formula  symmetry  functional  Im(ñ) of the film at 248 nm  refractive index n of the film at 248 nm
Ba₂FeO₃Br  P4/nmm, tetragonal  r2SCAN+U+rVV10 with the gap of HSE06, with independent particles  0.64  2.34
Heusler LaAg₂In  -  r2SCAN, with independent particles  2.15  1.70